First-principles data

bare Mo(110) surface, reaction [CH3S]* + MoCl5 → Cl* + [CH3S]MoCl4 at a full inhibitor layer of methanethiol (bound by MeSH → CH3S* + ½ H2; 7.8 per nm²), 1.54 nm² supercell
functional: optB88-vdW//r2SCAN+rVV10
remark: not checked against measurements; the separated products may be too high
ΔE, separated reactants → separated products: -0.39 eV

Si(100)(2×1) with two Cl atoms per dimer (one on each Si), etch step (*O)(*Si)(*SiCl)SiCl + HCl(g) → (*Si)(*SiCl)SiCl2···*OH (HCl adding across the Si-O back bond; O inserted in one of its back bonds), 1.18 nm² surface cell
functional: HSE06-D3(BJ)//r2SCAN+rVV10 with a CCSD(T) cluster correction
remark: not checked against measurements
E_ads of the reactant (negative if bound): -0.14 eV
energy of reaction (infinitely separated reactants to product): 1.28 eV

a-InGaZnO4 (cooling rate 270 K/ps), In atom (bonded to 6 O; 2.63 Å from the defect) at interstitial H (charge +1; as a hydroxyl; nearest metals Ga at 2.4 Å, In at 2.6 Å, In at 2.8 Å, Zn at 2.9 Å and Ga at 3.1 Å)
functional: r²SCAN
remark: such values missed their lab check, which had only other elements; a learned potential made the glass
¹¹⁵In C_Q: 235 MHz
η (EFG): 0.52

isolated neutral P–Sr atom pair, unrestricted formalism, lowest electronic state obtained
functional: scalar-relativistic r2SCAN
expectation value of S² at a separation of 1.8 Å: 0.76
expectation value of S² at a separation of 2 Å: 0.76
expectation value of S² at a separation of 2.2 Å: 0.76
expectation value of S² at a separation of 2.4 Å: 0.87

substitutional B on the Ta site 3.7 Å below the N-terminated ε-TaN(10-11) surface, B does not stay on-site when relaxed
functional: rev-vdW-DF2
z(B) − z(top atoms of clean surface): -3.00 Å
displacement Δr of B from its nominal lattice site: 1.38 Å
distance from the boron atom to its nearest nitrogen neighbor: 1.46 Å
atoms-in-molecules (AIM) charge of boron: 1.10 e
Δr_max (host atoms): 0.16 Å

gas-phase reaction HfCl4 + cyclo[OSiH2OSiH2OSiH2OSiH2] → Hf(OSiH2OSiH2OSiH2OSiH2Cl)Cl3, second reactant: a molecular model of a siloxane ring of four Si; surface modeled: silica
functional: PW6B95-D3(BJ)//ωB97X-D3(BJ)
remark: not checked against measurements; the new group bends back onto the metal, which a surface may not allow
enthalpy change of the reaction at 298 K: -28.9 kJ mol⁻¹

gas-phase dissociative ionization e⁻ + GaH2(OEt) → GaH2⁺ + OEt + 2 e⁻
functional: B2GP-PLYP-D3(BJ)//ωB97X-D3(BJ)
remark: not checked against measurements; a structure keeps a stray imaginary mode
thermodynamic threshold energy at 0 K: 11.04 eV

α-quartz SiO2(0001) (9.7 geminal silanols per nm²) with adsorbed HCl, non-dissociative adsorption, θ = 0.70 nm⁻²
functional: RPBE-D3//r2SCAN+rVV10
remark: the same calculation in r2SCAN+rVV10 missed its lab check
ΔE_ads (negative means binding): -0.21 eV

gaseous GeMe2Cl, name: chlorodimethylgermanium
functional: ωB97M-V//ωB97X-D3(BJ)
Ge 4p AO contribution to the ionized MO (vertical ionization): 50 %
Ge 4s AO contribution to the ionized MO (vertical ionization): 14 %
C 2p AO contribution to the ionized MO (vertical ionization): 12 %
Cl 3p AO contribution to the ionized MO (vertical ionization): 12 %
H 1s AO contribution to the ionized MO (vertical ionization): 6 %
r.m.s. radius of the orbital that loses an electron on vertical ionisation: 1.8 Å

free-standing (001) slab of polar orthorhombic (Pca21) ZrO2 with 2 cation layers, polar axis [001], coverage of 2 H2O per 27 Å² on each face, with 1 H⁺ per 27 Å² shifted from the positive face to the negative face
functional: HSE06 on r2SCAN+rVV10 geometries
remark: not checked against measurements; sensitive to the arrangement of H
ΔE_vac (P+ surface minus P− surface): 0.39 eV

Ti in fcc Cu at the Σ = 11 symmetric tilt boundary, GB plane (332), rotation axis [1-10], solute swapped for a Cu atom 3.6 Å from the plane of the boundary, one per 1.20 nm² of boundary area
functional: r²SCAN
remark: this method missed its lab check
ΔE_seg (bulk Cu substitutional reference, negative = exothermic segregation): -0.12 eV

solid CH3NOSi (SMILES O=C=N[SiH3]), molecular crystal, space group Pnma, Z = 4
functional: r2SCAN+rVV10//rev-vdW-DF2
remark: the same calculation in rev-vdW-DF2 missed its lab check on differences between like compounds; melting and decomposition are ignored; a very soft mode may overstate the entropy and pressure
decimal logarithm of the saturated vapour pressure in Pa at -150 °C: -5.2
decimal logarithm of the saturated vapour pressure in Pa at -100 °C: 0.6
decimal logarithm of the saturated vapour pressure in Pa at -50 °C: 3.7
decimal logarithm of the saturated vapour pressure in Pa at 25 °C: 6.4
equilibrium sublimation temperature at p = 1 Torr: 194 K